diamond cubic Si, arsenic–arsenic complex (As_Si–As_Si), in its lowest form at each charge; HSE (remark: the pair may not be bound); Fermi level above EV at which the stable charge state changes between +1 and 0, for a hydrostatic volume change of -1.5% 0.832 eV; Fermi level above EV at which the stable charge state changes between +1 and 0, for a hydrostatic volume change of +1.5% 0.847 eV; charge transition level ε(+1/0) relative to the VBM at -2% biaxial strain in the (001) plane, most favorable defect orientation 0.733 eV; charge transition level ε(+1/0) relative to the VBM at +2% biaxial strain in the (001) plane, most favorable defect orientation 0.685 eV; defect level E(+1/0) − Ev in the most stable orientation, uniaxially stressed along [110] to -1% strain 0.763 eV; defect level E(+1/0) − Ev in the most stable orientation, uniaxially stressed along [110] to +1% strain 0.807 eV
C [Fd-3m], B on C's site next to Mg on C's site, in its lowest form at each charge; HSE; Fermi level above EV at which the stable charge state changes between +1 and 0, for a hydrostatic volume change of -1.5% 1.332 eV; Fermi level above EV at which the stable charge state changes between +1 and 0, for a hydrostatic volume change of +1.5% 1.314 eV; charge transition level ε(+1/0) relative to the VBM at -2% biaxial strain in the (001) plane, most favorable defect orientation 1.097 eV; charge transition level ε(+1/0) relative to the VBM at +2% biaxial strain in the (001) plane, most favorable defect orientation 0.970 eV; defect level E(+1/0) − Ev in the most stable orientation, uniaxially stressed along [110] to -1% strain 1.249 eV; defect level E(+1/0) − Ev in the most stable orientation, uniaxially stressed along [110] to +1% strain 1.192 eV
beta-Si3N4, substitutional selenium on the nitrogen site, in its lowest form at each charge; HSE (remark: a doubtful state; its two charges lie on unlike sites or axes; not checked against measurements); Fermi level above EV at which the stable charge state changes between +1 and -1, for a hydrostatic volume change of -1.5% 3.855 eV; Fermi level above EV at which the stable charge state changes between +1 and -1, for a hydrostatic volume change of +1.5% 3.822 eV; CTL (+1/-1) referenced to the valence band edge, +2% in-plane biaxial strain on (001) 3.628 eV; defect level E(+1/-1) − Ev in the most stable orientation, uniaxially stressed along [100] to -1% strain 3.879 eV; defect level E(+1/-1) − Ev in the most stable orientation, uniaxially stressed along [100] to +1% strain 3.838 eV
alpha-GaN, substitutional technetium on the gallium site, in its lowest form at each charge; HSE (remark: not checked against measurements); Fermi level above EV at which the stable charge state changes between +1 and 0, for a hydrostatic volume change of -1.5% 2.370 eV; Fermi level above EV at which the stable charge state changes between +1 and 0, for a hydrostatic volume change of +1.5% 2.354 eV; CTL (+1/0) referenced to the valence band edge, -2% in-plane biaxial strain on (001) 2.312 eV; CTL (+1/0) referenced to the valence band edge, +2% in-plane biaxial strain on (001) 2.273 eV; defect level E(+1/0) − Ev in the most stable orientation, uniaxially stressed along [100] to -1% strain 2.326 eV; defect level E(+1/0) − Ev in the most stable orientation, uniaxially stressed along [100] to +1% strain 2.342 eV
HfO2 [Pca2_1, orthorhombic], silicon–silicon complex (Si_Hf–Si_Hf), in its lowest form at each charge; HSE (remark: its two charges lie on unlike sites or axes; not checked against measurements); Fermi level above EV at which the stable charge state changes between 0 and -2, for a hydrostatic volume change of -1.5% 4.721 eV; Fermi level above EV at which the stable charge state changes between 0 and -2, for a hydrostatic volume change of +1.5% 4.343 eV; CTL (0/-2) referenced to the valence band edge, -2% in-plane biaxial strain on (001) 4.741 eV; CTL (0/-2) referenced to the valence band edge, +2% in-plane biaxial strain on (001) 4.415 eV; CTL (0/-2) referenced to the valence band edge at -1% strain, uniaxial loading along [100] 4.499 eV; CTL (0/-2) referenced to the valence band edge at +1% strain, uniaxial loading along [100] 4.562 eV
alpha-quartz SiO2 [P3_221, trigonal], substitutional antimony on the silicon site, in its lowest form at each charge; HSE (remark: the supercell may bias an open shell's anisotropy; not checked against measurements); Fermi level above EV at which the stable charge state changes between 0 and -1, for a hydrostatic volume change of -1.5% 4.099 eV; Fermi level above EV at which the stable charge state changes between 0 and -1, for a hydrostatic volume change of +1.5% 4.016 eV; CTL (0/-1) referenced to the valence band edge, -2% in-plane biaxial strain on (001) 4.145 eV; defect level E(0/-1) − Ev in the most stable orientation, uniaxially stressed along [100] to -1% strain 4.085 eV; defect level E(0/-1) − Ev in the most stable orientation, uniaxially stressed along [100] to +1% strain 4.025 eV
wurtzite AlN, carbon–vacancy complex (C_N–V_Al), in its lowest form at each charge; HSE (remark: the pair may not be bound; its two charges lie on unlike sites or axes; not checked against measurements); Fermi level above EV at which the stable charge state changes between -2 and -3, for a hydrostatic volume change of -1.5% 3.242 eV; Fermi level above EV at which the stable charge state changes between -2 and -3, for a hydrostatic volume change of +1.5% 3.118 eV; CTL (-2/-3) referenced to the valence band edge, -2% in-plane biaxial strain on (001) 3.233 eV; CTL (-2/-3) referenced to the valence band edge, +2% in-plane biaxial strain on (001) 3.051 eV; defect level E(-2/-3) − Ev in the most stable orientation, uniaxially stressed along [100] to -1% strain 3.182 eV; defect level E(-2/-3) − Ev in the most stable orientation, uniaxially stressed along [100] to +1% strain 3.125 eV
hexagonal La2O3 [P-3m1, trigonal], vacancy–vacancy complex (V_La–V_O), in its lowest form at each charge; HSE (remark: the pair may not be bound; the supercell may bias an open shell's anisotropy; its two charges lie on unlike sites or axes; not checked against measurements); Fermi level above EV at which the stable charge state changes between -2 and -3, for a hydrostatic volume change of -1.5% 5.089 eV; Fermi level above EV at which the stable charge state changes between -2 and -3, for a hydrostatic volume change of +1.5% 4.883 eV; CTL (-2/-3) referenced to the valence band edge, -2% in-plane biaxial strain on (001) 5.178 eV; CTL (-2/-3) referenced to the valence band edge, +2% in-plane biaxial strain on (001) 4.702 eV; defect level E(-2/-3) − Ev in the most stable orientation, uniaxially stressed along [100] to -1% strain 4.965 eV; defect level E(-2/-3) − Ev in the most stable orientation, uniaxially stressed along [100] to +1% strain 4.927 eV
m-ZrO2, chlorine–fluorine complex (Cl_O–F_O), in its lowest form at each charge; HSE (remark: the supercell may bias an open shell's anisotropy; its two charges lie on unlike sites or axes; not checked against measurements); Fermi level above EV at which the stable charge state changes between +2 and +1, for a hydrostatic volume change of -1.5% 4.735 eV; Fermi level above EV at which the stable charge state changes between +2 and +1, for a hydrostatic volume change of +1.5% 4.711 eV; CTL (+2/+1) referenced to the valence band edge, -2% in-plane biaxial strain on (001) 4.766 eV; CTL (+2/+1) referenced to the valence band edge, +2% in-plane biaxial strain on (001) 4.713 eV; CTL (+2/+1) referenced to the valence band edge at -1% strain, uniaxial loading along [100] 4.753 eV; CTL (+2/+1) referenced to the valence band edge at +1% strain, uniaxial loading along [100] 4.675 eV
3C-SiC, silicon self-interstitial, in its lowest form at each charge; HSE (remark: not checked against measurements); Fermi level above EV at which the stable charge state changes between +4 and +3, for a hydrostatic volume change of -1.5% 1.466 eV; Fermi level above EV at which the stable charge state changes between +4 and +3, for a hydrostatic volume change of +1.5% 1.502 eV; charge transition level ε(+4/+3) relative to the VBM at -2% biaxial strain in the (001) plane, most favorable defect orientation 1.296 eV; charge transition level ε(+4/+3) relative to the VBM at +2% biaxial strain in the (001) plane, most favorable defect orientation 1.239 eV; defect level E(+4/+3) − Ev in the most stable orientation, uniaxially stressed along [110] to -1% strain 1.393 eV; defect level E(+4/+3) − Ev in the most stable orientation, uniaxially stressed along [110] to +1% strain 1.435 eV
MgO [Fm-3m, cubic], substitutional hafnium on the magnesium site, in its lowest form at each charge; HSE (remark: the supercell may bias an open shell's anisotropy; not checked against measurements); Fermi level above EV at which the stable charge state changes between +2 and +1, for a hydrostatic volume change of -1.5% 5.545 eV; Fermi level above EV at which the stable charge state changes between +2 and +1, for a hydrostatic volume change of +1.5% 5.582 eV; charge transition level ε(+2/+1) relative to the VBM at -2% biaxial strain in the (001) plane, most favorable defect orientation 5.463 eV; charge transition level ε(+2/+1) relative to the VBM at +2% biaxial strain in the (001) plane, most favorable defect orientation 5.520 eV; defect level E(+2/+1) − Ev in the most stable orientation, uniaxially stressed along [110] to -1% strain 5.516 eV; defect level E(+2/+1) − Ev in the most stable orientation, uniaxially stressed along [110] to +1% strain 5.505 eV
rutile SnO2 [P4_2/mnm, tetragonal], gallium–vacancy complex (Ga_Sn–V_O), in its lowest form at each charge; HSE (remark: the supercell may bias an open shell's anisotropy; its two charges lie on unlike sites or axes; not checked against measurements); Fermi level above EV at which the stable charge state changes between +2 and +1, for a hydrostatic volume change of -1.5% 0.073 eV; Fermi level above EV at which the stable charge state changes between +2 and +1, for a hydrostatic volume change of +1.5% 0.140 eV; CTL (+2/+1) referenced to the valence band edge, -2% in-plane biaxial strain on (001) 0.058 eV; CTL (+2/+1) referenced to the valence band edge, +2% in-plane biaxial strain on (001) 0.182 eV; defect level E(+2/+1) − Ev in the most stable orientation, uniaxially stressed along [100] to -1% strain 0.107 eV; defect level E(+2/+1) − Ev in the most stable orientation, uniaxially stressed along [100] to +1% strain 0.117 eV